Benchmark for Mg(NO3)2 (Pa-3)

Formation energy: calculated: hybrid DFT (HSE06) -0.872 eV/atom; PBE0 -0.871 eV/atom; r²SCAN+rVV10 -0.994 eV/atom; DFT-PBEsol -1.014 eV/atom; DFT (r2SCAN) -0.942 eV/atom | measured: -188.72 kcal/mol, or -0.9093 eV/atom (formation enthalpy, 298 K); -790.7 kJ/mol, or -0.9106 eV/atom (formation enthalpy, 298 K)
Density: calculated: hybrid DFT (HSE06) 2.24 g/cm³; DFT-PBEsol 2.27 g/cm³; DFT (r2SCAN) 2.29 g/cm³; PBE0 2.25 g/cm³; r²SCAN+rVV10 2.34 g/cm³ | measured: 2.3 g/cm³ (cubic, approximate)
Lattice constant a: calculated: DFT-PBEsol 7.561 Å | measured: 7.477 Å (cubic)